CCSD(T)//ωB97X-D3(BJ) predicts that the gas-phase protolysis PtCl2(CO)2 + (CH3)2NNH2 → Pt(CH3N(CH3)NH)Cl(CO)2 + HCl (remark: the same calculation in ωB97M-V missed its lab check on transition metals' reaction enthalpies) has a ΔrH(298 K) of 38.6 kJ mol⁻¹. LAK on r²SCAN geometries gives an In atom (neighbours O at 2.09, 2.14, 2.17, 2.23 and 2.46 Å; H at 1.83 Å; nearest metal Zn at 2.80 Å; 1.83 Å from the defect) at an O vacancy holding two H (charge 0; as two H on metals; the missing O was bonded to 3 In and 1 Zn; nearest metals Zn at 1.9 Å, In at 2.1 Å, In at 2.2 Å, In at 2.8 Å and In at 3.0 Å) in amorphous In-Zn-O with In:Zn = 1:1 (remark: such values missed their lab check, which had only other elements; a learned potential made the glass; the sign means little, as η is near 1) a ¹¹⁵In C_Q of 217 MHz and a ηQ of 0.99. RPBE//rev-vdW-DF2 gives Rh(acetylacetonato)3 on (111)-oriented Rh with predeposited Zn at an areal density of 15.9 atoms/nm² (1.57 nm² cell, acac: acetylacetonate) (remark: the same calculation in rev-vdW-DF2 missed its lab check on clean surfaces; it binds differently on the clean surface) an adsorption energy penalty vs. the clean surface (positive = weaker binding) of -1.26 eV. LDA predicts that polar orthorhombic (Pca21) HfO2 with In on 6.25% of the cation sites and compensating vacancies on 1.56% of the O sites ((001) film, 0% biaxial strain, one Hf30In2O63 SQS, lowest-barrier unconstrained switching path found, 32 f.u.) (remark: not checked against measurements; the path passes a structure below both polar states) has a ferroelectric switching barrier of 38.7 meV per formula unit. r²SCAN+rVV10 with HSE06 band edges gives As-site Be in α-As2Se3 (4e site, 3-fold Se coordination, ⟨d⟩ = 2.42 Å) (remark: a charge may not be stable; this method missed its lab check) a (1+/0) CTL above the VBM of 0.31 eV, a donor ionization energy (1+/0) of 1.68 eV, an acceptor ionization energy (0/1-) of 0.41 eV and a (0/1-) CTL below the CBM of 1.58 eV. ωB97X-D3(BJ) gives an intermediate of the gas-phase protolysis Pt(MeCp)(CH3)2I + HI → Pt(MeCp)(CH3)I2 + CH4 (S = 0, reacting bonds present: only the original Pt-C and the newly formed H-C) an entropy with respect to the infinitely separated reactants (298 K, 1 bar) of -143.3 J/(mol K), a Pt···H separation in the additional bonding contact between the reactants of 1.89 Å, a Mayer bond index of the additional Pt–H bond joining the two reactants of 0.21 and a Hirshfeld fragment charge (first reactant) of 0.62 e. PBEsol (partly with r²SCAN force constants) + T-matrix and Boltzmann transport predicts that C-site Cd in 4H-SiC (polytype 4H, site C(h), charge state 0, 2 unpaired e⁻, defect conc. 1E20/cm³, avg. over directions) (remark: the same calculation in r2SCAN missed its lab check; leaves out scattering by the defect's spin or reorientation; from a small supercell, whose images affect the defect strongly) has a lattice thermal conductivity κL at 200 K of 153 W/m·K, a lattice thermal conductivity κL at 400 K of 93.2 W/m·K and a lattice thermal conductivity κL at 600 K of 71.1 W/m·K. r²SCAN molecular dynamics predicts that one impact of a neutral 25 eV Ar atom on reconstructed F-terminated a-Al2O3 surface (θ = 0° from the surface normal, impact parameter b = 1.32 Å (F, height 0.7 Å) and 1.45 Å (Al, depth 0.5 Å), T_slab = 0 K, depth = 0 at the topmost host atom, negative above) (remark: one trajectory, not a mean; a learned potential made the glass) has a potential energy change at 1.2 fs of -0.02 eV, a potential energy change at 7.1 fs of 0.10 eV, a potential energy change at 13 fs of 1.09 eV, a potential energy change at 19 fs of 3.80 eV, a potential energy change at 25.5 fs of 3.28 eV and a potential energy change at 32.5 fs of 5.14 eV. B2GP-PLYP-D3(BJ)//ωB97X-D3(BJ) gives GaCl2(NiPr2) → GaCl(NiPr2) + Cl (gas phase) (remark: not checked against measurements) a BDE at 0 K of 4.33 eV. r²SCAN+rVV10 gives the reaction N-H* + In(acac)3 → N-In(acac)2* + Hacac (first ligand exchange) on β-Si3N4(0001) with 6.0 NH2 and 6.0 NH per nm² (1.50 nm² cell) (remark: not checked against measurements) a reactant Ead (negative for exothermic adsorption) of -1.37 eV, an E(separated products) − E(separated reactants) of 0.48 eV, an energy of reaction ΔEr at the most favourable site studied (reactants and products both separated) of 0.19 eV, an energy of the adsorbed products relative to the separated reactants, prior to desorption of -0.27 eV and an energy change on desorption of the product molecule (adsorbed → gas) of 0.75 eV. ωB97M-V/SMD//B3LYP-D4 predicts that the aqueous cleavage of the Si-O bond of Si(OH)3-OSi(OH)3 (a cluster model of SiO2) by H3PO4 (6 further explicit waters, etchant at 1 mol/L, associative path) (remark: this method missed its lab check) has a G_rel of the reactant complex (RC) at 25 °C, with the infinitely separated reactants set to zero of 1.2 kJ mol⁻¹, a G_rel of the 1st TS (forming Si–O bond, 25 °C, zero at separated reactants) of 57.8 kJ mol⁻¹, a G(adduct intermediate) − G(separated reactants) at 25 °C of 50.6 kJ mol⁻¹, a Gibbs free energy of TS2 (Si–O bond cleavage with H transfer) relative to the separated reactants at 25 °C of 68.6 kJ mol⁻¹ and a ΔG(separated reactants → product complex) at 25 °C of 21.5 kJ mol⁻¹. LAK on r²SCAN geometries predicts that the F-43m InAs host with tin incorporated at 3.12% of the arsenic lattice positions (5.6×10²⁰ cm⁻³) (neutral dopants in a periodic supercell, lattice constants fixed at the undoped r2SCAN+rVV10 values, without SOC) (remark: not checked against measurements) has a free-hole-to-acceptor ratio p/NA of 1. r²SCAN predicts that Si-site Li in molybdenum silicide Mo3Si (space group Pm-3n, No. 223) (Δμi ≤ 0 and vacancy E_f ≥ 0 as the only bounds on the rich limits, no limits from other compounds) (remark: not checked against measurements) has a defect formation energy of dissolved Li, Mo-rich chemical potentials, bulk Li reference of 0.79 eV and a defect formation energy of dissolved Li, Si-rich chemical potentials, bulk Li reference of 2.11 eV. DD-PBE0 on HSE06 geometries predicts that a defect pair of Ga-site Be and Ga-site Be in beta-Ga2O3 (charge -1, spin 1/2, on the Ga site with 4 O at a mean 1.84 Å and the Ga site with 4 O at a mean 1.84 Å, about Cs symmetry, nucleus: Ga with 6 O at 1.92 to 2.12 Å, 2.12 Å from the atom with the most spin) has a Voronoi spin population of the atom of -0.007 electrons. binary-encounter-Bethe (BEB) theory on G0W0 levels//ωB97X-D3(BJ) gives gaseous Nb(NH2)2 (name: diamidoniobium) (remark: not checked against measurements) a total EI cross section (8 eV) of 0.555 Å², a total EI cross section (10 eV) of 1.54 Å², a total EI cross section (12 eV) of 2.81 Å², a total EI cross section (15 eV) of 4.64 Å², a total EI cross section (20 eV) of 7.27 Å² and a total EI cross section (30 eV) of 10.4 Å². RPBE//rev-vdW-DF2 predicts that the reaction HCOOH* → CHOH* + O* on Ir(111) precovered with 3.9 CO per nm² (1.03 nm² cell) has a reverse barrier height, Eb,rev, from products at infinite separation on the surface of 0.78 eV, a TS energy vs. gas-phase reactant of 1.49 eV and a coverage-induced shift of the transition-state energy from its clean-surface value, both relative to the gas phase of 0.39 eV. HSE06 gives a defect pair of Hf-site Ca and Hf-site Zr in monoclinic HfO2 (charge -1, spin 1/2, about C1 symmetry, nucleus: Hf with 7 O at 2.04 to 2.24 Å, 3.2 Å from the atom with the most spin) (remark: this charge is never the stable one) a Voronoi spin population of the atom of -0.003 electrons and a Nd↑ − Nd↓ in the atom's PAW sphere of -0.002 electrons. r²SCAN+rVV10 predicts that the band of the torsion of CH3 bonded to C (mixed with the Hf-N stretch of N bonded to two C and Hf; one mode per cell) at the reacting site after the step (O)2Hf(NEtMe)2* + H2O → (O)2Hf(NEtMe)(OH)* + HNEtMe (earlier: Hf(NEtMe)4 binds at O-H and loses NEtMe as HNEtMe, then the grafted group loses NEtMe as HNEtMe to another O-H) on a-SiO2 surface at a coverage of 4.1 OH/nm² (lateral cell size 1.5 nm²) (remark: one small patch, and a learned potential made the glass; the product may have lower forms) has a share of the assigned vibration in the band of 28 %. optB88-vdW//rev-vdW-DF2 gives the reaction MoO2(acac)2* → MoO2(CH3C(O)CC(CH3)O)(acac)* + H* on Mo(110) precovered with 4.6 O per nm² (1.75 nm² cell, acac: acetylacetonate) (remark: the same calculation in rev-vdW-DF2 missed its lab check on clean surfaces' barriers) a forward barrier Ea,fwd, referenced to the adsorbed reactant of 0.73 eV, a TS energy vs. gas-phase reactant of -4.74 eV and a coverage-induced shift of the transition-state energy from its clean-surface value, both relative to the gas phase of 0.53 eV. r²SCAN gives a defect pair of O-site N and Mg-site Ti in B1 MgO (charge +1, atom: N with 1 Ti at 1.82 Å and 5 Mg at 2.15 to 2.23 Å, part of the defect) a ground-state Bader charge of N of -1.85 e. r²SCAN-D4/SMD//B3LYP-D4 gives H3PO4-induced splitting of Sn(OH)-OSnOH (SnO model cluster) at its Sn–O bond under aqueous conditions (3 extra explicit H2O, [etchant] = 1 M, incoming ligand coordinates to the metal first) (remark: this method missed its lab check; rough, as its top isn't a saddle; the metal has fewer neighbors than in many solids, so may react far more easily than its film; the metal may hold too few waters; ωB97M-V's barriers on metals are below measured ones; forms with a further bridge, which can be much lower, were left out) a Gibbs energy of activation at 25 °C taken as the largest increase from the reactants or any preceding minimum of 22.3 kJ mol⁻¹ and a decadic logarithm of the Eyring–Polanyi rate per bond in s⁻¹ at 25 °C with etchant at 1 mol dm⁻³ of 8.9. HSE06 on r²SCAN geometries gives a Zn atom (bonded to 4 O; 3.89 Å from the defect) at an O vacancy holding one H (charge -1; as H on metal; the missing O was bonded to 2 In and 1 Ga; nearest metals Ga at 1.6 Å, In at 1.7 Å, In at 2.4 Å, Zn at 3.3 Å and Zn at 3.7 Å) in amorphous In-Ga-Zn-O (In:Ga:Zn = 5:1:6) (remark: such values missed their lab check; a learned potential made the glass; it may ionize in a larger cell; metals trap two of the electrons, and in HSE06 such forms are almost never as stable as charge +1) a zinc-67 quadrupolar coupling C_Q of -24.8 MHz. B3LYP-D4/C-PCM with no outer waters gives [VO(NH3)(OH)(H2O)3]⁺(aq) (distorted octahedral, S = 1/2) a bond length d(V–N_ammonia) of 2.115 Å, a V–O(oxo) bond distance of 1.599 Å, a V–OOH distance of 1.871 Å, a shortest V–O(aqua) bond length of 2.105 Å and a max. vanadium–water bond length r(V–Ow) of 2.303 Å. r²SCAN+rVV10 predicts that Zn adatom at a close-packed W(110) step (remark: this method missed its lab check on metal adatoms; the slab's magnetism may be an artefact) has an adsorption energy of the adatom attached to the step from the lower terrace, free-atom reference (negative = bound) of -2.531 eV.